When the (1 0 0) Hf2NiSi2 surface in P4/mbm (9.2 Å thick layer) is calculated with r2SCAN meta-GGA, the surface energy is 2.17 J/m2. We ran HSE06 hybrid DFT on Au2Bi3Cu4Sn3 in P3m1 and found that its density of states within about 0.4 eV of the Fermi level is 0.371 states/eV per atom. When SnPb5SeTe3S2 in Pm is calculated with r2SCAN meta-GGA, the mean electron mass is 0.53 m_e. We ran HISS on the (1 0 0) Sn2Te5 surface in C2/m (11.7 Å thick layer) and found that its calculated smallest direct gap is 1.535 eV. We ran DFT-LDA on a neutral Ti vacancy defect (next to 3 C and 2 N) in C3N4Ti8 in C2/m (vs. pure elements, 30 atoms/cell) (remark: doubtful: it includes the strain energy of another functional's geometry) and found that its defect formation energy is 6.04 eV. When a neutral Pt vacancy defect (site 1 of 5) in Mg4Pt5Sn6 in Cm (simulation box of 45 atoms) is calculated with HSE06 hybrid DFT, the density of states within about 0.4 eV of the Fermi level is 0.325 states/eV per atom. When CoIr6Ru5 in Immm is calculated with DFT (PBEsol), the volume is 13.4 Å³/atom. When C substituting for N (next to 4 B) in AlBN2 in C222 (under +3% of biaxial strain in the (110) plane ({100} on the underlying cubic axes), 1 in 16) is calculated with DFT (PBEsol), the lattice constant a is 3.867 Å, the lattice constant b is 4.068 Å, the lattice constant c is 8.470 Å, the mean distance from the doped site to its 4 nearest neighbours is 1.689 Å and the change in volume per atom is 0.627 %.